First-principles data

According to ωB97M-V//ωB97X-D3(BJ), Mo⁺ production from gas-phase MoBr⁺ by loss of atomic bromine (remark: not checked against measurements; includes a large, rough spin-orbit shift) has a dissociation energy (T = 0 K) of 2.17 eV.
According to ωB97M-V//ωB97X-D3(BJ), the gas-phase dissociation InMe2(SiH3)⁻ → InMe(SiH3) + CH3⁻ (remark: not checked against measurements) has a dissociation energy (T = 0 K) of 3.28 eV.
At the ωB97M-V//ωB97X-D3(BJ) level, the gas-phase reaction Ir(NH$_2$)$_3$⁻ → Ir(NH$_2$)$_2$ + NH$_2$⁻ (remark: not checked against measurements; includes a large, rough spin-orbit shift) shows a dissociation energy (T = 0 K) of 2.65 eV.
At the ωB97M-V//ωB97X-D3(BJ) level, the gas-phase dissociation SbMe3⁺ → SbMe2 + CH3⁺ (remark: not checked against measurements) shows a dissociation energy (T = 0 K) of 4.38 eV.
According to ωB97M-V//ωB97X-D3(BJ), the gas-phase dissociation SnF(NH2)⁻ → Sn(NH2) + F⁻ (remark: not checked against measurements) has a dissociation energy (T = 0 K) of 2.44 eV.
At the ωB97M-V//ωB97X-D3(BJ) level, the gas-phase dissociation BH3(NCMe)⁺ → BH3⁺ + MeCN (NCMe: acetonitrile) (remark: not checked against measurements) shows a dissociation energy (T = 0 K) of 3.93 eV.
At the ωB97M-V//ωB97X-D3(BJ) level, the gas-phase dissociation Sn(tBu)(NMe2)2⁺ → Sn(tBu)(NMe2) + NMe2⁺ (remark: not checked against measurements; a ground state's spin is unsure; the ion is taken intact, though it has a lower isomer) shows a dissociation energy (T = 0 K) of 4.07 eV.
At the ωB97M-V//ωB97X-D3(BJ) level, the gas-phase dissociation BMe2(OH)⁺ → BMe(OH) + CH3⁺ (remark: not checked against measurements) shows a dissociation energy (T = 0 K) of 4.32 eV.
At the ωB97M-V//ωB97X-D3(BJ) level, the gas-phase dissociation Te(OEt)2⁺ → Te(OEt) + OEt⁺ (rearranged) (remark: not checked against measurements) shows a dissociation energy (T = 0 K) of 0.80 eV.
At the ωB97M-V//ωB97X-D3(BJ) level, the gas-phase dissociation GaMe(OH)2⁻ → Ga(OH)2 + CH3⁻ (remark: not checked against measurements) shows a dissociation energy (T = 0 K) of 3.34 eV.
According to ωB97M-V//ωB97X-D3(BJ), the gas-phase dissociation SiHBr2I⁻ → SiHBr2 + I⁻ (remark: not checked against measurements) has a dissociation energy (T = 0 K) of 1.27 eV.
According to ωB97M-V//ωB97X-D3(BJ), the unimolecular decomposition RhCl⁻ → Rh⁻ + Cl in vacuum (remark: not checked against measurements; unsure, as CCSD(T) disagrees; spin-contaminated; an atom's spin-orbit lowering may be too small) has a dissociation energy (T = 0 K) of 4.24 eV.
At the ωB97M-V//ωB97X-D3(BJ) level, the gas-phase dissociation SnCl3(NMe2)⁺ → SnCl2(NMe2) + Cl⁺ (remark: not checked against measurements) shows a dissociation energy (T = 0 K) of 8.00 eV.
According to ωB97M-V//ωB97X-D3(BJ), bond cleavage in isolated RuCl(CO)⁻ giving RuCl⁻ + CO (remark: not checked against measurements) has a dissociation energy (T = 0 K) of 2.72 eV.
At the ωB97M-V//ωB97X-D3(BJ) level, the gas-phase dissociation Fe(OH)(Me-amd)⁻ (rearranged) → Fe(OH) + Me-amd⁻ (Me-amd: N,N'-dimethylacetamidinato) (remark: not checked against measurements; a ground state's spin is unsure) shows a dissociation energy (T = 0 K) of 2.73 eV.
According to ωB97M-V//ωB97X-D3(BJ), the gas-phase dissociation MoO2F⁺ → MoO2⁺ + F (remark: not checked against measurements) has a dissociation energy (T = 0 K) of 4.85 eV.